bare Ru(0001) slab, Cl atom (bonded to 3 Ru of the surface) of the adsorbed product of the step TiCl4 → TiCl3* + Cl*, θ = 0.99 nm⁻² by r2SCAN ΔSCF on r2SCAN+rVV10 geometries (remark: its lab check passed, but had no case like this; the product may have lower forms) => Cl 2p3/2 binding energy (referenced to the Fermi level, calibrated to one measured line) 198.92 eV
low-density amorphous InGaZnO₄ (4.75 g/cm³), O atom (bonded to 2 In and 1 Ga; 3.34 Å from the defect) at interstitial H (charge -1; as a hydroxyl; nearest metals Ga at 2.4 Å, Zn at 2.6 Å, In at 2.6 Å, Ga at 3.0 Å and Ga at 3.1 Å) by r2SCAN (remark: such values missed their lab check; a learned potential made the glass; metals trap two of the electrons, and in HSE06 such forms are almost never as stable as charge +1; includes a lasting rearrangement of the glass) => oxygen-17 quadrupolar coupling C_Q 5.84 MHz, electric-field-gradient (EFG) asymmetry η 0.46
α-quartz SiO2(0001) with 9.7 geminal silanols per nm², band of the O-H stretch of hydrogen-bonded OH bonded to Si (the higher in wavenumber of 2 such; 7 modes per cell), 1.4 nm² surface cell by r2SCAN+rVV10 => average length of the stretching bonds 0.975 angstrom, bond-projected interatomic force constant in Cartesian coordinates 44.0 eV/Å², length of the H···O hydrogen bond 2.03 angstrom
Hf(NMe2)4 adsorbed on hydroxylated monoclinic HfO2(001), with 7.6 bridging OH per nm², coverage 0.95 per nm², reacted: HfC8H25N4 (with H from the surface, on Hf and O) by rev-vdW-DF2//r2SCAN+rVV10 (remark: not checked against measurements; other products may be lower) => adsorption energy with surface reaction, referenced to the gas-phase molecule (exothermic negative) -2.37 eV